Calculated properties

amorphous In-Ga-O with In:Ga = 1:2, O atom (bonded to 2 In and 1 Ga; 2.74 Å from the defect) at an O vacancy (charge +2; the missing O was bonded to 3 In and 1 Ga; nearest metals In at 2.3 Å, In at 2.3 Å, Ga at 2.5 Å, In at 2.9 Å and Ga at 3.6 Å) by DFT (r2SCAN) (remark: not checked against measurements; a learned potential made the glass; includes a lasting rearrangement of the glass; without the cell's charged background, about 0.2 eV higher per unit of positive charge; with the core hole its sign may differ) -> initial-state O 1s binding-energy shift (relative to its element's mean in the defect-free film) 0.09 eV, initial-state O 1s binding-energy shift (relative to the same atom without the defect) 0.42 eV
amorphous In-Ga-O with In:Ga = 1:5, O atom (bonded to 3 Ga; 2.80 Å from the defect) at an O vacancy (charge +2; the missing O was bonded to 1 In and 2 Ga; nearest metals Ga at 2.2 Å, In at 2.3 Å, Ga at 2.7 Å, Ga at 2.9 Å and Ga at 3.3 Å) by DFT (r2SCAN) (remark: not checked against measurements; a learned potential made the glass; without the cell's charged background, about 0.2 eV higher per unit of positive charge; with the core hole its sign may differ) -> initial-state O 1s binding-energy shift (relative to its element's mean in the defect-free film) 0.85 eV, initial-state O 1s binding-energy shift (relative to the same atom without the defect) 0.18 eV